A Co substitutional on Ni (Co_{Ni}) in hexagonal Mg₂Sc₃Ni₃ (P6₃/mcm) (1 out of 12) was studied in MACE-MPA-0 (machine-learned potential), where its substitution energy E_sub equals 0.46 eV.
A Mn substitutional on Mg (Mn_{Mg}) (14-fold site) in tetragonal Mg₄Au₅Cu (P4/mmm) (x_Mn = 25%) was studied in r²SCAN, where its density of states N(E) averaged over approximately EF ± 0.4 eV equals 0.290 states/eV per atom, its DOS spin polarization near EF equals -8.33 %, its total spin moment per cell equals 4.375 μB and its maximum spin magnetic moment on a single atom equals 4.274 μB.
Within GGA-PBEsol, a (101̄1) slab of rhombohedral Ca₄Zn₂Al (R3̄m) (8.7 Å thin film) is found to have a theoretical energy band gap of 0.00 eV.
A Li substitutional on Pt (Li_{Pt}) in L12-ordered CoPt₃ (1 out of 24) was studied in HSE, where its density of states N(E) averaged over approximately EF ± 0.4 eV equals 0.527 states/eV per atom, its DOS spin polarization near EF equals -10.52 %, its total spin moment per cell equals 23.62 μB and its maximum spin magnetic moment on a single atom equals 2.498 μB.